First-principles data

Q: What does r2SCAN give for the (0001) surface of TaCo3 (R-3m) (10.3 Å film)?
A: The net magnetic moment μ is 0.55 μB per atom.

Task: estimate the PBEsol result for a Va_Te⁰ center in a sheet of hafnium(IV) telluride (cell size N_atoms = 36).
Answer: separation of the outermost nuclei along the surface normal 3.773 Å, average outward breathing displacement of the defect's nearest neighbours 0.400 Å and maximum displacement of a host atom from its unrelaxed position 0.402 Å

Task: estimate the PBE result for a N_O center (site 3 of 4) in ordered Ge0.25Si0.75O2 (P2/m, No. 10) (on 1 of 32 sublattice sites).
Answer: calculated largest gap near EF 2.487 eV and calculated electronic gap between occupied and empty levels 0.902 eV

Q: What does MACE-MPA-0+D3(BJ) (machine-learned potential) give for Ga3In9Se9Te2S (P31m, No. 157)?
A: The VRH shear modulus G is 14.06 GPa, the VRH Young's modulus is 35.87 GPa, the highest Γ-point phonon frequency of the simulation cell is 280.4 cm^-1 and the enthalpy of mixing ΔH_mix from the P3m1 end members In3GaSe3S and In3GaSe3Te is -2.275 meV atom⁻¹.

Q: What does PBEsol give for Ag3Cl2F (I4/mmm, No. 139)?
A: The average volume per atom is 18.4 Å³ per atom.

Task: estimate the SevenNet-0 (machine-learned potential) result for In2AgCd5 (I4/mmm, No. 139).
Answer: highest Γ-point phonon frequency of the simulation cell 100.9 cm^-1

Task: estimate the PW91 result for Pd (Fm-3m).
Answer: density of states N(E) averaged over approximately EF ± 0.2 eV 2.251 states/eV per atom and mean carrier speed at the Fermi energy 2.743 10⁵ m/s

Q: What does PBEsol give for an In_Sn center in a sheet of tin(II) oxide (12.5% In doping) (remark: doubtful)?
A: The density of states N(E) averaged over approximately EF ± 0.4 eV is 0.184 states/eV per atom.

Task: estimate the rev-vdW-DF2 result for Zn3HgCdS5(11-20) surface (R3m, No. 160) (7.8 Å slab) (remark: doubtful: it includes the strain energy of another functional's geometry).
Answer: surface energy σ 0.45 J/m^2

Q: What does PET-OMat-S (machine-learned potential) give for a neutral N vacancy (next to 1 Al and 4 Sc) in ScAl2N3 (P-3m1) (36-atom cell, from the pure elements)?
A: The defect formation energy is 3.56 eV.

Task: estimate the r2SCAN result for a Se_I center in Ca2PI (R-3m, No. 166) (25% Se doping).
Answer: lattice parameter along the a axis 4.254 Å, lattice parameter c 21.86 Å, ⟨dNN⟩ (dopant site, 6-fold coordination) 3.119 Å and relative change in volume per atom -4.323 %

Q: What does LDA give for ZnBaOSe (Pm, No. 6) (remark: doubtful: it includes the strain energy of another functional's geometry)?
A: The enthalpy of formation is -1.76 eV per atom.

Task: estimate the PBE result for ZnSiAsSb(11-20) surface (R3m, No. 160) (8.2 Å slab) (remark: doubtful: it includes the strain energy of another functional's geometry).
Answer: surface energy σ 0.51 J/m^2

Task: estimate the PBEsol result for CoRuSi4(110) surface (C2/m, No. 12) (7.1 Å slab).
Answer: work function φ 4.81 eV

Task: estimate the MACE-MPA-0+D3(BJ) (machine-learned potential) result for InAl3AsSb3 (R3m, No. 160).
Answer: enthalpy of formation -0.12 eV per atom

Q: What does LDA give for beta-trigermanium tetranitride(0001) surface (P6_3/m, No. 176) (7.7 Å slab)?
A: The calculated Eg (direct) is 0.850 eV.